First-principles data

| Crystal | Space group | Case | Method | Remark | ω_max(Γ) [1/cm] |
|---|---|---|---|---|---|
| nickel arsenic sulfide | Pmn2_1 | - | PBEsol | without LO-TO splitting | 352 |
| MgCu2S2 | P-3m1 | - | r2SCAN | without LO-TO splitting | 316 |
| Co3PdN | Pm-3m | - | PET-OMat-S (machine-learned potential) | without LO-TO splitting | 545 |
| CdHgS2 | R3m | at 6 GPa | HSE06 | without LO-TO splitting | 330 |
| CaCdZn2Te4 | R3m | - | MACE-MPA-0 (machine-learned potential) | without LO-TO splitting | 214 |
| MgCdHgTe3 | Cm | - | PET-OMAD-S (machine-learned potential) | without LO-TO splitting | 242 |
| Nb2Ru3Al | Cmmm | - | PBEsol | without LO-TO splitting | 328 |
| Ti3Cu | Pm-3n | - | EAM (force field) | without LO-TO splitting | 439 |